First-principles data

formula; case; theory; remark; result
amorphous indium gallium oxide with an atomic In:Ga ratio of 1:1; "O atom (bonded to 1 In and 2 Ga; 2.47 Å from the defect) at an O vacancy (charge +2; the missing O was bonded to 1 In and 2 Ga; nearest metals Ga at 1.7 Å, Ga at 1.8 Å, In at 2.1 Å, Ga at 3.0 Å and Ga at 3.2 Å)"; HSE06 on r2SCAN geometries; "such values missed their lab check; a learned potential made the glass"; nuclear quadrupole coupling constant C_Q of ¹⁷O 5.26 MHz
clean (2 × 1) Si(001) surface; band of the bend of SiH bonded to C and two Cl (2 modes per cell) at the reacting site after the step SiH2Cl2(g) → SiHCl2* + H* (at the two atoms of one dimer (bare Si and bare C)), simulation cell of 2.4 nm²; DFT (PBEsol); the product may have lower forms; intensity-weighted centroid of the harmonic frequencies 752 cm-1
gaseous MeCp; name: methylcyclopentadienyl radical; ωB97M-V//ωB97X-D3(BJ); "a ground state's spin is unsure; spin-contaminated"; positive-ion energy change on relaxing from the neutral's geometry 0.01 eV
clean ruthenium (0001) surface; "reaction Ru(tmm)(CO)3 → C7H5O3Ru* + H* (by C-H scission; Ru(tmm)(CO)3 = tricarbonyl(trimethylenemethane)ruthenium) at a full inhibitor layer of ethanol (bound by EtOH → C2H5O* + ½ H2; 5.7 per nm²), 1.57 nm² surface unit cell, gas-phase pressure of 10 Pa"; transition-state theory on optB88-vdW//r2SCAN+rVV10; "not checked against measurements; an unconfirmed saddle; assumes that the H is carried off; the inhibitors move aside, over an unknown barrier; with estimated vibrations"; "log10 of the site-normalised net rate (s⁻¹) at 150 °C, parallel reactions not considered -10.4; log10 of the site-normalised net rate (s⁻¹) at 250 °C, parallel reactions not considered -8.6; log10 of the site-normalised net rate (s⁻¹) at 350 °C, parallel reactions not considered -7.4"
a free-standing (101) film of 8 cation layers cut from polar orthorhombic (Pca21) ZrO2; polar axis c, at -1.5% biaxial strain, bare, faces named by its polarization as cut; r2SCAN+rVV10; "not checked against measurements; the film left that phase as it relaxed, and what it became depends on the search"; "layer-resolved ECoN, cation layer 1 from the positive (P+) polar surface 5.2; layer-resolved ECoN, cation layer 2 from the positive (P+) polar surface 6.1; layer-resolved ECoN, cation layer 3 from the positive (P+) polar surface 7.0; layer-resolved ECoN, cation layer 4 from the positive (P+) polar surface 6.5; layer-resolved ECoN, cation layer 5 from the positive (P+) polar surface 6.5; layer-resolved ECoN, cation layer 6 from the positive (P+) polar surface 7.0"
the reaction CH3CH2OH* + I* → CH3CH2O* + HI* on Cu(111); -; harmonic transition-state theory on rev-vdW-DF2; "this method missed its lab check on barriers; only an estimate, as no saddle converged"; "log10 of the forward rate coefficient in s⁻¹ per surface site at 200 °C, for unit coverages of the reactants -3.1; log10 of the forward rate coefficient in s⁻¹ per surface site at 300 °C, for unit coverages of the reactants -0.3; log10 of the forward rate coefficient in s⁻¹ per surface site at 400 °C, for unit coverages of the reactants 1.6; log10 of the backward rate constant in site⁻¹ s⁻¹ at 300 °C and unit coverages 11.5"
amorphous Si3N4 with 4.3 NH2 and 4.3 NH per nm²; "reaction Zr(NMe2)4 → ZrC8H24N4* (in which the surface's N-Si bond parts; Zr(NMe2)4 = tetrakis(dimethylamido)zirconium), 1.16 nm² cell, gas at 10 Pa"; transition-state theory on optB88-vdW//r2SCAN+rVV10; "r2SCAN+rVV10 missed its lab check on sticking probabilities; its edge-sharing tetrahedra may be unusually reactive; one patch of a glass that a learned potential made; the slab has a lower form; with estimated vibrations"; lg(k/s⁻¹) for the reaction starting from the adsorbed state, 250 °C -1.8
dissociative (e,2e) reaction of gas-phase WH yielding W⁺ and atomic H; -; PBE0-D3(BJ)//ωB97X-D3(BJ); "not checked against measurements; includes a large, rough spin-orbit shift"; thermochemical threshold E_th(0 K) 10.57 eV